DFT results

rev-vdW-DF2 predicts that Ge1 Se2 Sn1 (space group P21/m) has a volume per atom of 26 Å3/atom.

HSE06@PBE gives the (010) surface of GaAl3PAs3 (space group Cm) (6.0 Å film) a calculated band-gap energy of 1.0 eV.

HSE06 hybrid DFT predicts that the brookite titania (010) surface (space group Pbca) (13.8-Å-thick slab) has a calculated band-gap energy of 3.8 eV. When bulk TiO2 (brookite, Pbca) is measured, the band gap is 3.2 eV (approximate).

SCAN gives the (100) surface of MoWSi4 (space group Cmmm) (9.0 Å film) (remark: doubtful: it includes the strain energy of another functional's geometry) a γ_surf of 2.5 J/m².

HSE06@PBE predicts that the Cs1 Hg1 Se3 Y1 (110) surface (space group Cmcm) (8.1-Å-thick slab) has a calculated E_g^dir of 3.111 eV. As measured, bulk Cs1 Hg1 Se3 Y1 (orthorhombic, Cmcm) has an optical gap of 2.54 eV (single crystal, (001) face).

HSE06 hybrid DFT predicts that Pt1 S1 Se3 Sn1 (space group Pm) has a calculated width of the largest electronic gap close to E_F of 0.658 eV and a calculated occupied-unoccupied gap of 0.658 eV.

optB86b-vdW gives the (11-20) surface of Sn2GeSi (space group R3m) (6.4 Å film, hydrogen-capped) an E_vac − E_VBM of 4.8 eV.

DFT (PBEsol) predicts that Ni2 Pd3 Pt1 Si3 (space group Amm2) has a Debye temperature from elastic constants of 367.6 K.

DFT (PBEsol) predicts that TlTiPSe5 (space group C2/m) (remark: doubtful: it includes the strain energy of another functional's geometry) has a formation energy from the elements of -0.5 eV/atom.

r²SCAN+D4 predicts that a neutral Cl vacancy defect (site 1 of 3) in Br1 Cl5 Na6 (space group C2/m) (supercell of 36 atoms) has a net spin magnetic moment per cell of 1 Bohr magnetons and a maximum site-projected spin moment of 0.018 Bohr magnetons.

PBE+D3(BJ) predicts that a Sn-for-In substitution (site 3 of 3) in Al1 Ga2 In3 Sb6 (space group P3m1) (substitution level 1/9) (remark: doubtful: it includes the strain energy of another functional's geometry) has an energy of substitution of 0.5 eV.

HSE06@PBE predicts that the Li1 Sb1 Se2 (010) surface (space group Cm) (8.6-Å-thick slab) has a calculated band-gap energy of 0.8 eV.